Simulation summary

bare NiSi(010), in the setting Pnma, whose b is the shortest axis, N atom (bonded to 2 C and Ta, and to Si of the surface) of intact adsorbed Ta(NtBu)(NEt2)3, coverage 0.44 per nm²; RPBE ΔSCF on r2SCAN+rVV10 geometries (remark: its lab check passed, but had no case like this; the thin slab distorts; the surface is metastable, as it has a lower form); N 1s BE (vs. E_F, one-point calibration to experiment) 399.26 eV
Si3H8(a) → SiH3SiH2(a) + SiH3(a) on Si-terminated CoSi2(111) with 3.6 adsorbed CO per nm², lateral cell area: 1.12 nm²; RPBE//rev-vdW-DF2 (remark: the reactant is unbound in this method, so this means little); activation energy (E_a) relative to the adsorbed reactant state 1.27 eV
aqueous conversion of [Pt(C2H6NO)(H2O)2]⁺ (square planar, singlet, ligand bound by 1 alcohol O and 1 amine N) to [Pt(C2H7NO)(OH)(H2O)]⁺ (square planar, singlet, ligand bound by 1 alcohol OH and 1 amine N, protonated at coordinated alcohol O), balanced by liquid water; ligand, in any protonation state: ethanolamine; LC-ωPBE-D3(BJ)/SMD//B3LYP-D4 with no outer waters (remark: not checked against measurements); standard free energy change ΔG° at 25 °C 2.5 kJ mol⁻¹
the reaction (CH3)2NNH2* → N(CH3)2* + NH2* on Mo(110) precovered with 1.7 PhEt per nm², 1.75 nm² cell, PhEt: ethylbenzene; RPBE//rev-vdW-DF2 (remark: the search may have missed a lower arrangement of the layer; the clean surface's cell may differ in width); transition-state destabilisation relative to the clean surface, both energies referenced to the gas (positive = less stable) 0.89 eV
bilayer of GaSe-type GaInS2 (S-Ga-In-S from the bottom) on PtSe2 in AbC AbbA stacking, anion positions in capital letters, lowest plane first, strained to remove the lattice mismatch; r2SCAN+rVV10 (remark: not checked against measurements); computed VBM–CBM gap 1.49 eV
GaAl3P4 (space group P-43m), interstitial W, an ordered alloy, in the growth that favours it most, with chemical potentials relative to the elements of 0 eV for W; r2SCAN with HSE06 band edges (remark: a lower state may be missing; the defect may not keep this charge in a larger cell; an unsure finite-size correction; not checked against measurements); formation energy E_f of the defect with charge +4 for a Fermi level at the top of the valence band 3.08 eV
the gas-phase dissociative ionization e⁻ + PdCp2 → PdCp⁺ + Cp + 2 e⁻; r2SCAN-D4//ωB97X-D3(BJ) (remark: not checked against measurements; a ground state's spin is unsure); thermochemical threshold at 0 K 9.43 eV
SiH3(NMe2) adsorbed on Pt(111), with a quarter layer of O in fcc hollows (2×2), molecularly adsorbed at 0.94 per nm²; vdW-DF2 (remark: not checked against measurements; at best metastable, as a reacted form is lower in r2SCAN+rVV10); E_slab+ads − E_slab − E_ads,free -0.73 eV